Within scalar-relativistic PBE0, an isolated Cs⁰–Os⁰ atom pair (zero of energy at infinitely separated atoms, lowest electronic state obtained) (remark: not checked against measurements) is found to have an interaction energy at a separation of 0.9 Å of 520.5 eV, an interaction energy at a separation of 1 Å of 329.7 eV and an interaction energy at a separation of 1.1 Å of 210.5 eV. an isolated N⁰–O⁰ atom pair (zero of energy at infinitely separated atoms, lowest electronic state obtained) was studied in scalar-relativistic CCSD(T) (remark: not checked against measurements), where its interaction energy at a separation of 0.6 Å equals 68.80 eV, its interaction energy at a separation of 0.7 Å equals 29.54 eV, its interaction energy at a separation of 0.8 Å equals 10.09 eV, its interaction energy at a separation of 0.9 Å equals -0.038 eV and its interaction energy at a separation of 1 Å equals -4.577 eV. Within scalar-relativistic r2SCAN, an isolated Mg⁰–Ir⁰ atom pair (zero of energy at infinitely separated atoms, lowest electronic state obtained) (remark: not checked against measurements) is found to have an interaction energy at a separation of 0.6 Å of 743.4 eV, an interaction energy at a separation of 0.7 Å of 437.6 eV and an interaction energy at a separation of 0.8 Å of 269.8 eV. an isolated pair of neutral F and Mo atoms (lowest electronic state found, relative to the separate atoms) was studied in scalar-relativistic PBE0 (remark: not checked against measurements), where its interaction energy at a separation of 1.1 Å equals 26.70 eV, its interaction energy at a separation of 1.2 Å equals 14.79 eV, its interaction energy at a separation of 1.3 Å equals 7.382 eV, its interaction energy at a separation of 1.4 Å equals 2.399 eV, its interaction energy at a separation of 1.5 Å equals -1.034 eV and its interaction energy at a separation of 1.6 Å equals -3.048 eV. an isolated Sc⁰–In⁰ atom pair (zero of energy at infinitely separated atoms, lowest electronic state obtained) was studied in scalar-relativistic LDA (remark: not checked against measurements), where its interaction energy at a separation of 2.2 Å equals -0.253 eV, its interaction energy at a separation of 2.4 Å equals -1.357 eV and its interaction energy at a separation of 2.6 Å equals -1.836 eV. an isolated In⁰–Ir⁰ atom pair (zero of energy at infinitely separated atoms, lowest electronic state obtained) was studied in scalar-relativistic ωB97M-V (remark: not checked against measurements; lacks spin-orbit coupling, which matters here), where its interaction energy at a separation of 1.1 Å equals 187.9 eV, its interaction energy at a separation of 1.2 Å equals 121.4 eV, its interaction energy at a separation of 1.3 Å equals 78.50 eV, its interaction energy at a separation of 1.4 Å equals 50.63 eV, its interaction energy at a separation of 1.5 Å equals 32.43 eV and its interaction energy at a separation of 1.6 Å equals 20.41 eV. an isolated Rh⁰–Cs⁰ atom pair (zero of energy at infinitely separated atoms, lowest electronic state obtained) was studied in scalar-relativistic Hartree-Fock (remark: not checked against measurements), where its interaction energy at a separation of 1.4 Å equals 47.63 eV, its interaction energy at a separation of 1.5 Å equals 30.93 eV, its interaction energy at a separation of 1.6 Å equals 20.14 eV, its interaction energy at a separation of 1.8 Å equals 8.723 eV, its interaction energy at a separation of 2 Å equals 4.284 eV and its interaction energy at a separation of 2.2 Å equals 2.309 eV. an isolated pair of neutral Li and Cu atoms (lowest electronic state found, relative to the separate atoms) was studied in scalar-relativistic CCSD(T) (remark: not checked against measurements), where its interaction energy at a separation of 1.3 Å equals 2.994 eV, its interaction energy at a separation of 1.4 Å equals 1.488 eV, its interaction energy at a separation of 1.5 Å equals 0.408 eV, its interaction energy at a separation of 1.6 Å equals -0.377 eV and its interaction energy at a separation of 1.8 Å equals -1.347 eV. Within scalar-relativistic Hartree-Fock, an isolated pair of neutral Pd and Ta atoms (lowest electronic state found, relative to the separate atoms) (remark: not checked against measurements) is found to have an interaction energy at a separation of 0.9 Å of 386.5 eV and an interaction energy at a separation of 1 Å of 232.8 eV. Within scalar-relativistic MP2, an isolated Na⁰–Ni⁰ atom pair (zero of energy at infinitely separated atoms, lowest electronic state obtained) (remark: not checked against measurements) is found to have an interaction energy at a separation of 0.15 Å of 10420.8 eV, an interaction energy at a separation of 0.2 Å of 5934.1 eV, an interaction energy at a separation of 0.25 Å of 3756.7 eV, an interaction energy at a separation of 0.3 Å of 2513.7 eV, an interaction energy at a separation of 0.35 Å of 1686.1 eV and an interaction energy at a separation of 0.4 Å of 1161.0 eV. Within scalar-relativistic ωB97M-V, an isolated Al⁰–Cd⁰ atom pair (zero of energy at infinitely separated atoms, lowest electronic state obtained) (remark: not checked against measurements) is found to have an interaction energy at a separation of 0.5 Å of 1180.9 eV, an interaction energy at a separation of 0.6 Å of 677.8 eV, an interaction energy at a separation of 0.7 Å of 417.2 eV, an interaction energy at a separation of 0.8 Å of 268.4 eV, an interaction energy at a separation of 0.9 Å of 168.9 eV and an interaction energy at a separation of 1 Å of 105.7 eV. a neutral Cl atom interacting with a second neutral Cl atom in vacuum (zero of energy at infinitely separated atoms, lowest electronic state obtained) was studied in scalar-relativistic PBE0 (remark: not checked against measurements), where its interaction energy at a separation of 1.6 Å equals 0.413 eV, its interaction energy at a separation of 1.8 Å equals -2.111 eV and its interaction energy at a separation of 2 Å equals -2.578 eV. an isolated Ni⁰–Rb⁰ atom pair (zero of energy at infinitely separated atoms, lowest electronic state obtained) was studied in scalar-relativistic CCSD(T) (remark: not checked against measurements; less sure, as one determinant describes the pair poorly), where its interaction energy at a separation of 1.8 Å equals 2.204 eV and its interaction energy at a separation of 2 Å equals 0.761 eV. an isolated pair of neutral Ti and Ir atoms (lowest electronic state found, relative to the separate atoms) was studied in scalar-relativistic PBE0 (remark: not checked against measurements; lacks spin-orbit coupling, which matters here), where its interaction energy at a separation of 1 Å equals 131.9 eV, its interaction energy at a separation of 1.1 Å equals 77.33 eV, its interaction energy at a separation of 1.2 Å equals 44.12 eV, its interaction energy at a separation of 1.3 Å equals 23.74 eV, its interaction energy at a separation of 1.4 Å equals 11.27 eV and its interaction energy at a separation of 1.5 Å equals 3.870 eV. Within scalar-relativistic LDA, an isolated O⁰–Cl⁰ atom pair (zero of energy at infinitely separated atoms, lowest electronic state obtained) (remark: not checked against measurements) is found to have an interaction energy at a separation of 1.4 Å of -3.999 eV. Within scalar-relativistic ωB97M-V, an isolated Li⁰–Os⁰ atom pair (zero of energy at infinitely separated atoms, lowest electronic state obtained) (remark: not checked against measurements; lacks spin-orbit coupling, which matters here) is found to have an interaction energy at a separation of 0.7 Å of 121.8 eV, an interaction energy at a separation of 0.8 Å of 73.34 eV, an interaction energy at a separation of 0.9 Å of 44.55 eV, an interaction energy at a separation of 1 Å of 27.25 eV, an interaction energy at a separation of 1.1 Å of 16.92 eV and an interaction energy at a separation of 1.2 Å of 10.82 eV. Within scalar-relativistic r2SCAN, an isolated N⁰–Cr⁰ atom pair (zero of energy at infinitely separated atoms, lowest electronic state obtained) (remark: not checked against measurements) is found to have an interaction energy at a separation of 0.8 Å of 57.64 eV, an interaction energy at a separation of 0.9 Å of 30.45 eV, an interaction energy at a separation of 1 Å of 15.35 eV, an interaction energy at a separation of 1.1 Å of 6.545 eV, an interaction energy at a separation of 1.2 Å of 1.341 eV and an interaction energy at a separation of 1.3 Å of -1.594 eV. an isolated Cl⁰–Nb⁰ atom pair (zero of energy at infinitely separated atoms, lowest electronic state obtained) was studied in scalar-relativistic LDA (remark: not checked against measurements), where its interaction energy at a separation of 1.2 Å equals 46.77 eV, its interaction energy at a separation of 1.3 Å equals 28.42 eV, its interaction energy at a separation of 1.4 Å equals 16.52 eV, its interaction energy at a separation of 1.5 Å equals 8.622 eV, its interaction energy at a separation of 1.6 Å equals 3.375 eV and its interaction energy at a separation of 1.8 Å equals -2.235 eV. Within scalar-relativistic Hartree-Fock, an isolated Sb⁰–Tl⁰ atom pair (zero of energy at infinitely separated atoms, lowest electronic state obtained) (remark: not checked against measurements) is found to have an interaction energy at a separation of 0.9 Å of 568.8 eV, an interaction energy at a separation of 1 Å of 364.8 eV and an interaction energy at a separation of 1.1 Å of 233.4 eV. an isolated Fe⁰–Sb⁰ atom pair (zero of energy at infinitely separated atoms, lowest electronic state obtained) was studied in scalar-relativistic PBE0 (remark: not checked against measurements), where its interaction energy at a separation of 2.2 Å equals -1.122 eV. an isolated Te⁰–Cs⁰ atom pair (zero of energy at infinitely separated atoms, lowest electronic state obtained) was studied in scalar-relativistic ωB97M-V (remark: not checked against measurements), where its interaction energy at a separation of 1.4 Å equals 79.13 eV, its interaction energy at a separation of 1.5 Å equals 56.14 eV, its interaction energy at a separation of 1.6 Å equals 39.63 eV, its interaction energy at a separation of 1.8 Å equals 19.69 eV, its interaction energy at a separation of 2 Å equals 9.355 eV and its interaction energy at a separation of 2.2 Å equals 3.707 eV. an isolated pair of neutral Li and Sc atoms (lowest electronic state found, relative to the separate atoms) was studied in scalar-relativistic r2SCAN (remark: not checked against measurements), where its interaction energy at a separation of 0.07 Å equals 8111.1 eV, its interaction energy at a separation of 0.1 Å equals 4818.3 eV, its interaction energy at a separation of 0.125 Å equals 3404.1 eV, its interaction energy at a separation of 0.15 Å equals 2534.2 eV, its interaction energy at a separation of 0.2 Å equals 1547.2 eV and its interaction energy at a separation of 0.25 Å equals 1009.6 eV. Within scalar-relativistic r2SCAN, an isolated pair of neutral Ga and Ta atoms (lowest electronic state found, relative to the separate atoms) (remark: not checked against measurements; lacks spin-orbit coupling, which matters here) is found to have an interaction energy at a separation of 1 Å of 167.3 eV, an interaction energy at a separation of 1.1 Å of 105.4 eV, an interaction energy at a separation of 1.2 Å of 67.18 eV, an interaction energy at a separation of 1.3 Å of 43.02 eV, an interaction energy at a separation of 1.4 Å of 27.50 eV and an interaction energy at a separation of 1.5 Å of 17.47 eV. an isolated Cd⁰–Sn⁰ atom pair (zero of energy at infinitely separated atoms, lowest electronic state obtained) was studied in scalar-relativistic PBE0 (remark: not checked against measurements), where its interaction energy at a separation of 2.4 Å equals -0.147 eV and its interaction energy at a separation of 2.6 Å equals -0.558 eV. Within scalar-relativistic PBE0, an isolated C⁰–Ni⁰ atom pair (zero of energy at infinitely separated atoms, lowest electronic state obtained) (remark: not checked against measurements) is found to have an interaction energy at a separation of 0.35 Å of 944.7 eV, an interaction energy at a separation of 0.4 Å of 675.8 eV, an interaction energy at a separation of 0.45 Å of 488.2 eV, an interaction energy at a separation of 0.5 Å of 351.8 eV, an interaction energy at a separation of 0.6 Å of 179.6 eV and an interaction energy at a separation of 0.7 Å of 93.82 eV. Within scalar-relativistic PBE0, an isolated pair of neutral Sc and Cr atoms (lowest electronic state found, relative to the separate atoms) (remark: not checked against measurements) is found to have an interaction energy at a separation of 0.5 Å of 966.3 eV, an interaction energy at a separation of 0.6 Å of 532.0 eV, an interaction energy at a separation of 0.7 Å of 286.8 eV, an interaction energy at a separation of 0.8 Å of 164.8 eV, an interaction energy at a separation of 0.9 Å of 100.6 eV and an interaction energy at a separation of 1 Å of 61.11 eV. Within scalar-relativistic CCSD(T), an isolated He⁰–Ru⁰ atom pair (zero of energy at infinitely separated atoms, lowest electronic state obtained) (remark: not checked against measurements) is found to have an interaction energy at a separation of 0.35 Å of 554.5 eV, an interaction energy at a separation of 0.4 Å of 394.2 eV, an interaction energy at a separation of 0.45 Å of 283.7 eV, an interaction energy at a separation of 0.5 Å of 207.1 eV, an interaction energy at a separation of 0.6 Å of 115.1 eV and an interaction energy at a separation of 0.7 Å of 67.25 eV. Within scalar-relativistic ωB97M-V, an isolated In⁰–Pb⁰ atom pair (zero of energy at infinitely separated atoms, lowest electronic state obtained) (remark: not checked against measurements) is found to have an interaction energy at a separation of 0.4 Å of 8750.2 eV, an interaction energy at a separation of 0.45 Å of 6131.9 eV, an interaction energy at a separation of 0.5 Å of 4450.6 eV, an interaction energy at a separation of 0.6 Å of 2512.2 eV, an interaction energy at a separation of 0.7 Å of 1460.4 eV and an interaction energy at a separation of 0.8 Å of 875.2 eV. an isolated Ba⁰–Bi⁰ atom pair (zero of energy at infinitely separated atoms, lowest electronic state obtained) was studied in scalar-relativistic Hartree-Fock (remark: not checked against measurements; lacks spin-orbit coupling, which matters here), where its interaction energy at a separation of 2 Å equals 12.82 eV, its interaction energy at a separation of 2.2 Å equals 6.680 eV, its interaction energy at a separation of 2.4 Å equals 3.330 eV, its interaction energy at a separation of 2.6 Å equals 1.649 eV and its interaction energy at a separation of 2.8 Å equals 0.631 eV. an isolated O⁰–La⁰ atom pair (zero of energy at infinitely separated atoms, lowest electronic state obtained) was studied in scalar-relativistic ωB97M-V (remark: not checked against measurements), where its interaction energy at a separation of 0.2 Å equals 8123.9 eV, its interaction energy at a separation of 0.25 Å equals 4990.1 eV, its interaction energy at a separation of 0.3 Å equals 3294.1 eV, its interaction energy at a separation of 0.4 Å equals 1629.5 eV, its interaction energy at a separation of 0.45 Å equals 1174.9 eV and its interaction energy at a separation of 0.5 Å equals 861.4 eV. Within scalar-relativistic Hartree-Fock, an isolated Na⁰–Sn⁰ atom pair (zero of energy at infinitely separated atoms, lowest electronic state obtained) (remark: not checked against measurements; the basis may hold a barely bound electron too tightly) is found to have an interaction energy at a separation of 0.2 Å of 9937.6 eV. Within scalar-relativistic ωB97M-V, an isolated Rh⁰–Pt⁰ atom pair (zero of energy at infinitely separated atoms, lowest electronic state obtained) (remark: not checked against measurements) is found to have an interaction energy at a separation of 0.4 Å of 7893.6 eV, an interaction energy at a separation of 0.45 Å of 5474.5 eV, an interaction energy at a separation of 0.5 Å of 3894.3 eV, an interaction energy at a separation of 0.6 Å of 2124.8 eV, an interaction energy at a separation of 0.7 Å of 1220.7 eV and an interaction energy at a separation of 0.8 Å of 710.2 eV.